Computed values

Q: What does HSE06 on r2SCAN geometries give for a Ga atom (bonded to 5 O; 2.01 Å from the defect) at an O vacancy (charge +2; the missing O was bonded to 2 In and 2 Ga; nearest metals Ga at 2.0 Å, Ga at 2.3 Å, In at 2.5 Å, In at 2.5 Å and Ga at 3.0 Å) in amorphous InGaZnO4 (cooled at 3 K/ps) (remark: such values missed their lab check; a learned potential made the glass)?
A: The ⁷¹Ga quadrupolar coupling constant C_Q is 13.2 MHz.